{"compound": "Hg4ZnS5", "space_group": "I-4m2", "method": "PET-MAD-S 1.6 (machine-learned potential)", "minimum optical phonon frequency ω_min at the Γ point (imaginary modes negative) [cm-1]": 19.76}
{"compound": "boron monoarsenide", "space_group": "#194", "system": "+1.5% [11-20] uniaxial strain", "method": "LDA", "minimum optical phonon frequency ω_min at the Γ point (imaginary modes negative) [cm-1]": 30.27}
{"compound": "ordered InP0.75As0.25", "space_group": "#25", "method": "GFN1-xTB (tight binding)", "minimum optical phonon frequency ω_min at the Γ point (imaginary modes negative) [cm-1]": 36.65}
{"compound": "α-Si3N4", "space_group": "P31c", "method": "SevenNet-l3i5 (machine-learned potential)", "minimum optical phonon frequency ω_min at the Γ point (imaginary modes negative) [cm-1]": 186.2}